First-principles data

| formula | case | theory | remark | result |
|---|---|---|---|---|
| amorphous 1:1:2 indium-gallium-zinc oxide | O atom (bonded to 3 In and 1 Zn at 2.03 to 2.39 Å), non-defective cell, melt-quench realization 8 | LAK on r2SCAN geometries | such values missed their lab check; a learned potential made the glass | oxygen-17 quadrupolar coupling C_Q 1.80 MHz |
| dication [Hg(C$_2$H$_7$NO)$_2$]²⁺ in water | roughly seesaw, singlet, ligand bound by 2 alcohol OH and 2 amine N, protonated at coordinated alcohol O ×2; ligand, in any protonation state: ethanolamine | ωB97M-V/SMD//B3LYP-D4 with no outer waters | - | Hg–N(amine) Wiberg bond index 0.40 |